Task: estimate the r2SCAN result for CaCo2B2 in I4/mmm.
Answer: avg. Bader vol. (Ca) 12.9 Å^3, avg. Bader vol. (Co) 12.2 Å^3 and avg. Bader vol. (B) 12.3 Å^3

Q: What does r²SCAN+rVV10 give for Pb2U3Se8 in C2/m?
A: The avg. Bader vol. (Pb) is 28.2 Å^3, the avg. Bader vol. (U) is 20.9 Å^3 and the avg. Bader vol. (Se) is 36.8 Å^3.

Q: What does r2SCAN give for Y2MnCuC in P4/mmm?
A: The avg. Bader vol. (Y) is 16.1 Å^3, the avg. Bader vol. (Mn) is 17.8 Å^3, the avg. Bader vol. (Cu) is 28.2 Å^3 and the avg. Bader vol. (C) is 15.2 Å^3.

Task: estimate the r2SCAN result for LiHC2O2 in P-1.
Answer: avg. Bader vol. (Li) 3.2 Å^3, avg. Bader vol. (H) 6.5 Å^3, avg. Bader vol. (C) 7.3 Å^3 and avg. Bader vol. (O) 17.0 Å^3

Q: What does r2SCAN give for Ru2Ga in I4/mmm?
A: The avg. Bader vol. (Ru) is 14.6 Å^3 and the avg. Bader vol. (Ga) is 12.2 Å^3.

Q: What does r²SCAN+rVV10 give for Hg3ZrTe2Br6 in C2/m?
A: The avg. Bader vol. (Hg) is 28.4 Å^3, the avg. Bader vol. (Zr) is 12.7 Å^3, the avg. Bader vol. (Te) is 35.5 Å^3 and the avg. Bader vol. (Br) is 36.1 Å^3.

Task: estimate the r2SCAN result for Hf3Ni2PtZn3 in P-62m.
Answer: avg. Bader vol. (Hf) 14.1 Å^3, avg. Bader vol. (Ni) 17.5 Å^3, avg. Bader vol. (Pt) 21.6 Å^3 and avg. Bader vol. (Zn) 14.3 Å^3

Q: What does r2SCAN give for Rh5Al2As in Pbam?
A: The avg. Bader vol. (Rh) is 17.2 Å^3, the avg. Bader vol. (Al) is 5.4 Å^3 and the avg. Bader vol. (As) is 12.7 Å^3.

Q: What does r²SCAN+U give for KMnPuCl6 in P-31c?
A: The avg. Bader vol. (K) is 22.5 Å^3, the avg. Bader vol. (Mn) is 11.4 Å^3, the avg. Bader vol. (Pu) is 20.7 Å^3 and the avg. Bader vol. (Cl) is 35.2 Å^3.

Q: What does r2SCAN give for YZn4 in I4/mmm?
A: The avg. Bader vol. (Y) is 16.7 Å^3 and the avg. Bader vol. (Zn) is 17.9 Å^3.

Task: estimate the r²SCAN+rVV10 result for Bi2Cu2ScO4Se2 in I4/mmm.
Answer: avg. Bader vol. (Bi) 19.6 Å^3, avg. Bader vol. (Cu) 12.4 Å^3, avg. Bader vol. (Sc) 8.7 Å^3, avg. Bader vol. (O) 12.7 Å^3 and avg. Bader vol. (Se) 25.3 Å^3

Task: estimate the r2SCAN result for plutonium disulfide in P4/nmm.
Answer: avg. Bader vol. (Pu) 18.6 Å^3 and avg. Bader vol. (S) 21.6 Å^3